Simulation summary

crystal, symmetry, case, lab value, method, result
LuIn3Al8P12, No. 1, -, -, r2SCAN, calculated density 3.43 g cm⁻³; formation energy ΔEcp relative to the most competing phases 71 meV atom⁻¹; E_coh 4.05 eV per atom
spinel zinc indate, -, -, -, r2SCAN, calculated density 6.70 g cm⁻³; formation energy ΔEcp relative to the most competing phases 32 meV atom⁻¹; E_coh 4.25 eV per atom
Ba4IrO6, No. 167, -, -, r2SCAN, calculated density 7.25 g cm⁻³; formation energy ΔEcp relative to the most competing phases -9 meV atom⁻¹; E_coh 5.32 eV per atom
MnTi7O8(SO4)8, No. 1, -, -, r2SCAN, calculated density 2.96 g cm⁻³; formation energy ΔEcp relative to the most competing phases 6 meV atom⁻¹; E_coh 5.23 eV per atom
MoRu3, P63/mmc, -, -, r2SCAN, calculated density 11.86 g cm⁻³; formation energy ΔEcp relative to the most competing phases -20 meV atom⁻¹; E_coh 6.18 eV per atom; total DOS at the Fermi energy 0.98 per eV per atom
rock salt yttrium nitride, -, spin-restricted, "YN (Fm-3m): cohesive energy = 1197 kJ/mol (heats of formation); YN (cubic, Fm-3m): density = 5.9 g/cm³ (theoretical (fully dense) density)", r2SCAN, calculated density 5.82 g cm⁻³; E_coh 6.41 eV per atom
Ca7NbSi2N9, No. 11, -, -, r2SCAN, calculated density 3.46 g cm⁻³; formation energy ΔEcp relative to the most competing phases -30 meV atom⁻¹; E_coh 5.26 eV per atom
CeIrAsN, No. 129, -, -, r2SCAN, calculated density 10.15 g cm⁻³; formation energy ΔEcp relative to the most competing phases -60 meV atom⁻¹; E_coh 5.85 eV per atom; total DOS at the Fermi energy 0.55 per eV per atom